DFT results

formula & space group & system & functional & calculated band gap E$_{g}$ [eV] & expt. \\
\hline
ScMoI2Cl4 & Pmma & - & r2SCAN+U & 1.50 & - \\
OsP$_{4}$ & #14 & - & r²SCAN & 1.49 & OsP4 (r, CdP4 type, P21/c): band gap = 0.4 eV (powder, 300 to 500 K, thermal gap, twice the resistivity activation energy, resistivity vs temperature) \\
LiN$_{2}$Nb & #62 & - & r2SCAN+rVV10 & 1.37 & - \\
CsLuO2 & P63/mmc & - & HSE & 4.02 & - \\
pyrite-type OsTe$_{2}$ & - & - & HSE & 0.48 & - \\
BF$_{4}$Li & #141 & - & PBE0 & 12.06 & - \\
AlTe$_{2}$Tl & #12 & - & HSE & 0.95 & - \\
Ba$_{3}$O$_{5}$Ti & #140 & - & HSE & 4.17 & - \\
Ba2HgO2I2 & C2/m & - & HSE & 4.28 & - \\
BiOBr & Pnma & - & r²SCAN & 3.12 & BiOBr (matlockite, P4/nmm): band gap = 2.7 eV (approximate value) \\
Cr$_{3}$HO$_{8}$V & #6 & - & r²SCAN & 0.00 & - \\
CeFeB2 & Pnma & - & r²SCAN & 0.28 & - \\
AsLa$_{2}$P$_{2}$ & #129 & - & rev-vdW-DF2 & 0.00 & - \\
BH$_{4}$Li & #121 & - & HSE & 8.27 & - \\
O$_{6}$Rb$_{2}$SbTa & #12 & - & GGA-PBEsol & 3.24 & - \\
AgAlCl4 & I-4 & start: r²SCAN & GW (G0W0 from r2SCAN) & 6.41 & - \\
Cd$_{3}$I$_{4}$Se$_{3}$ & #6 & - & HSE & 2.17 & - \\
AsHSrZn & #156 & - & HSE & 2.07 & - \\
MoO$_{6}$RbTa & #46 & - & HSE & 4.10 & - \\
F$_{6}$Li$_{2}$Si & #149 & - & HSE & 10.77 & - \\
I$_{2}$Mo$_{3}$Se$_{2}$ & #1 & - & HSE & 1.89 & - \\
O$_{12}$Tl$_{6}$U & #148 & - & GGA-PBEsol & 0.29 & - \\
BaAgSb & P-6m2 & - & HSE & 0.37 & - \\
AgCdNaSe$_{2}$ & #156 & - & HSE & 0.74 & - \\
F$_{6}$MnU & #148 & - & r2SCAN+rVV10 & 1.25 & - \\
Br$_{4}$Rb$_{2}$Sr & #139 & - & HSE & 5.11 & - \\
CaLi$_{2}$O$_{4}$Si & #121 & - & HSE & 7.23 & - \\
AlGe$_{2}$LuZn & #156 & - & r²SCAN & 0.00 & - \\
BiCsP$_{2}$S$_{6}$ & #4 & - & HSE & 3.24 & - \\
LaOSe & Cmce & - & an optimally tuned hybrid with spin-orbit coupling & 1.78 & - \\
hexagonal GaS & - & - & HSE & 2.42 & band gap = 2.53 eV \\
AlO$_{3}$Sc & #161 & - & HSE & 6.70 & - \\